Formula, System, Functional, Mean nearest-neighbor separation [Å], Height difference between the highest and lowest nuclei in the film [Å], Minimum nearest-neighbour distance [Å]
bcc Mo, "(110) facet, 15.7-Å-thick slab", DFT (PBE), 2.686, 13.21, 2.648